First-principles data

TiB2 (titanium diboride) [P6/mmm], nitrogen hopping between interstitial positions
functional: RPBE on rescaled r²SCAN geometries
remark: not checked against measurements; one hop wasn't confirmed by a DFT saddle, so a barrier may be higher; reaching this path from the most stable site may cost more
migration barrier for diffusion within the (001) plane (without zero-point energy): 0.34 eV
migration barrier for diffusion within the (001) plane (with zero-point energy from r2SCAN): 0.31 eV

Ti3SiC2 (titanium silicon carbide) [P63/mmc], hydrogen hopping between interstitial positions
functional: r²SCAN+rVV10 on rescaled r²SCAN geometries
remark: not checked against measurements
migration barrier for diffusion within the (001) plane (without zero-point energy): 0.39 eV
migration barrier for diffusion within the (001) plane (with zero-point energy from r2SCAN): 0.39 eV